Simulation summary

According to ωB97X-D3(BJ), the vapor-phase conversion of ZrHCl$_3$ and SiH$_4$ into ZrH$_2$Cl$_2$ and SiH$_3$Cl by exchange of ligands has a Zr-Cl distance (reacting bond in the first reactant) of 2.31 Å, a Zr-Cl Mayer bond order (reacting bond in the first reactant) of 1.11, a Hirshfeld charge on the Zr in the first reactant of 0.64 e, a Si-H distance (reacting bond in the second reactant) of 1.48 Å, a Si-H Mayer bond order (reacting bond in the second reactant) of 0.96 and a Hirshfeld charge on the Si in the second reactant of 0.29 e. At the ωB97X-D3(BJ) level, the gas-phase formation of Zr(NH$_2$)$_3$Cl and HCl from Zr(NH$_2$)$_2$Cl$_2$ and NH$_3$ by protonolysis shows a Zr-Cl distance (reacting bond in the first reactant) of 2.36 Å, a Zr-Cl Mayer bond order (reacting bond in the first reactant) of 1.01, a Hirshfeld charge on the Zr in the first reactant of 0.71 e, a H-N distance (reacting bond in the second reactant) of 1.01 Å and a H-N Mayer bond order (reacting bond in the second reactant) of 1.00.